1. ordered Hf<sub>0.5</sub>Zr<sub>0.5</sub>O<sub>2</sub> (Pc), F-Sc pair (FO–ScHf), polar orthorhombic phase, Hf and Zr in alternate (001) planes, charge +1, spin 1/2, on the O site with 2 Hf and 1 Zr at a mean 2.11 Å, about C1 symmetry, nucleus: F with 1 Sc at 2.15 Å, 1 Hf at 2.26 Å and 1 Zr at 2.27 Å, part of the defect, 2.95 Å from the atom with the most spin: HSE06 (remark: a lower, rearranged state exists) atomic spin population (Voronoi partitioning) -0.001 electrons
2. amorphous InGaO_x (In/Ga = 1/2), O atom (bonded to 3 Ga; 3.08 Å from the defect) at an O vacancy with two H 3.5 and 4.1 Å away (charge 0; as two H on metals; the missing O was bonded to 1 In and 2 Ga; the metals nearest to the vacant site are Ga at 2.0 Å, In at 2.0 Å, Ga at 2.3 Å, In at 3.0 Å and In at 3.5 Å): r2SCAN (remark: not checked against measurements; a learned potential made the glass; with the core hole its sign may differ) O 1s BE shift (initial state only) vs. mean O BE of the defect-free film 0.03 eV, initial-state O 1s core-level shift (CLS) from the same atom's binding energy in the pristine structure -0.01 eV
3. C (Fd-3m), Be on C's site next to N on C's site, charge +1, spin 1, about C3v symmetry, nucleus: C with 4 C at 1.51 to 1.55 Å, 1.51 Å from the atom with the most spin, mean of 6 alike: HSE06 smallest-magnitude principal value of the ¹³C hyperfine tensor 2.76 MHz, middle principal component of the carbon-13 HFC tensor (ordered by magnitude) -2.85 MHz, largest-magnitude principal value of the ¹³C hyperfine tensor -4.15 MHz, core spin-polarisation contribution to the ¹³C Fermi contact term -1.90 MHz
4. bare Ir(111), band of the rock of SiH2 bonded to three Ir (mixed with the symmetric Ir-Si stretch of SiH2 bonded to three Ir; one mode per cell) at the reacting site before the step SiH3* → SiH2* + H* (earlier: SiH4 dissociates at its bond to H), 1.0 nm² cell: r2SCAN+rVV10 (remark: such values missed their lab check in r2SCAN+rVV10; one H had left the Si atom beforehand, which the equation doesn't show) ω<sub>harm</sub> 440 1/cm
5. initially bare Si(111), with adatoms and rest atoms (2×2), then modified (added H: 1.3 per nm²), recoil ejection of SiH from the surface, kick along the outward normal to the group SiH as a whole, which has 3 Si-Si bonds to the surface and whose Si lies 1.49 Å below the highest atom, 1.54 nm² cell at 0 K: r2SCAN (remark: Bader's method divides the host's own bonds unreliably) atoms-in-molecules (AIM) charge on the kicked Si before the impulse 0.82 e, mean Bader charge on the bonded Si neighbors before the kick 0.04 e
6. the gas-phase protolysis Pt(OH)F5 + H2O → Pt(OH)2F4 + HF: transition-state theory with Eckart tunneling on r2SCAN-D4//ωB97X-D3(BJ) (remark: the same calculation in ωB97M-V missed its lab check on rates; strong spin-orbit coupling is left out) log₁₀ of the second-order rate constant (cm³ molecule⁻¹ s⁻¹) in the infinite-pressure limit at 100 °C -25.3, log₁₀ of the second-order rate constant (cm³ molecule⁻¹ s⁻¹) in the infinite-pressure limit at 200 °C -22.5, log₁₀ of the second-order rate constant (cm³ molecule⁻¹ s⁻¹) in the infinite-pressure limit at 300 °C -20.8, log₁₀ of the second-order rate constant (cm³ molecule⁻¹ s⁻¹) in the infinite-pressure limit at 400 °C -19.5
7. AlCl3* dissociation to AlCl2* + Cl* on the (110) face of Al-terminated Al3Ti carrying 3.6 CH3CH(CH3)O per nm², 1.4 nm² surface supercell: optB88-vdW//rev-vdW-DF2 (remark: the same calculation in rev-vdW-DF2 missed its lab check on clean surfaces' barriers; the layer rearranges into a higher form than its reference, and a lower one may exist; no saddle was found on the path) E<sub>max</sub> of the proposed path vs. gas-phase reactant -1.85 eV, E<sub>top</sub> − E<sub>top</sub>(clean surface) for the proposed reaction path, both vs. gas phase -0.05 eV
8. clean m-HfO<sub>2</sub>(-111), O atom (bonded to C and Si, and to Hf of the surface; one of 3 alike) of intact adsorbed Si(OEt)4, coverage 0.76 × 10¹⁴ cm⁻²: HSE06 ΔSCF on r2SCAN+rVV10 geometries (remark: not checked against measurements) shift in oxygen 1s binding energy from that of oxygen bonded to carbon and silicon in tetraethoxysilane vapour 0.28 eV
9. distorted form of the adsorbate-free c-TaN(100) surface, surface Ta atom (bonded to 5 N, and to S of the adsorbate; 0.7 Å below the adsorbate-free surface's top heavy atom) beside intact adsorbed thiophene, coverage 0.65 × 10¹⁴ cm⁻²: RPBE ΔSCF on r2SCAN+rVV10 geometries (remark: its lab check passed, but had no case like this; the thin slab distorts; the surface is metastable, as it has a lower form; the slab is probably too thin, so it may be 0.4 eV off; its calibration, in a metal, may not carry over) binding energy of the Ta 4f7/2 photoemission line (zero at the Fermi level, calibrated using one measured line) 23.75 eV
10. InGaZnO<sub>4</sub> quenched into the amorphous state at 3 K ps⁻¹, O atom (bonded to 2 In and 2 Ga; to 2 In and 1 Ga without the defect; 2.59 Å from the defect) at interstitial H (charge -1; as H on metal; nearest metals Ga at 1.8 Å, In at 1.9 Å, Ga at 2.6 Å, In at 2.8 Å and Zn at 3.5 Å): r2SCAN (remark: not checked against measurements; a learned potential made the glass; usually not the lowest form at this charge; includes a lasting rearrangement of the glass; without the cell's charged background, about 0.2 eV higher per unit of positive charge; with the core hole its sign may differ) O 1s BE shift (initial state only) vs. mean O BE of the defect-free film 0.19 eV, initial-state O 1s core-level shift (CLS) from the same atom's binding energy in the pristine structure 0.17 eV
11. alpha-quartz SiO<sub>2</sub> (P3<sub>2</sub>21), Ge-Cu pair (Ge<sub>Si</sub>–Cu<sub>i</sub>), charge +2, spin 1/2, about C1 symmetry, nucleus: O with 2 Si at 1.65 to 1.67 Å and 1 Cu at 2.24 Å, 2.24 Å from the atom with the most spin: PBEsol on HSE06 geometries ¹⁷O isotropic hyperfine coupling constant -19.9 MHz, anisotropic ¹⁷O hyperfine coupling constant b (A∥ = a + 2b) -9.61 MHz, atomic spin population (Voronoi partitioning) 0.054 electrons
12. amorphous In-Ga-Zn oxide (In:Ga:Zn = 1:1:2), Zn atom (bonded to 4 O; 3.76 Å from the defect) at interstitial H (charge -1; as H on metal; nearest metals Zn at 1.6 Å, In at 1.9 Å, Ga at 2.5 Å, Ga at 3.0 Å and Ga at 3.4 Å): r2SCAN (remark: such values missed their lab check; a learned potential made the glass; usually not the lowest form at this charge; includes a lasting rearrangement of the glass) electric quadrupole interaction constant C_Q(⁶⁷Zn) -26.9 MHz, quadrupolar asymmetry 0.73